DFT results

| Formula | Symmetry | Functional | Remark | Energy of mixing from PbGa2O4 and PbAl2O4 in the Ama2 structure [meV/atom] |
|---|---|---|---|---|
| PbAlGaO4 | Cc | r2SCAN | doubtful: it includes the strain energy of another functional's geometry | 4.836 |